Simulation summary

Q: What does r²SCAN on HSE06 geometries give for Cd on Al's site in wurtzite AlN in P63mc (charge +1, spin 1, about C1 symmetry, nucleus: Cd with 4 N at 2.08 to 2.23 Å, part of the defect, 2.2 Å from the atom with the most spin) (remark: the isotropic part lacks core polarization)?
A: The isotropic part of the hyperfine interaction with cadmium-111 is 379 MHz and the axial part (A∥ − a_iso)/2 of the cadmium-111 hyperfine interaction is 21.5 MHz.

Q: What does r²SCAN on HSE06 geometries give for Cd incorporated on the Si sublattice (Cd_{Si}) in β-silicon nitride (charge 0, spin 1, about Cs symmetry, nucleus: Cd with 4 N at 2.03 to 2.13 Å, part of the defect, 2.1 Å from the atom with the most spin) (remark: the isotropic part lacks core polarization)?
A: The isotropic part of the hyperfine interaction with cadmium-111 is 115 MHz and the axial part (A∥ − a_iso)/2 of the cadmium-111 hyperfine interaction is -6.40 MHz.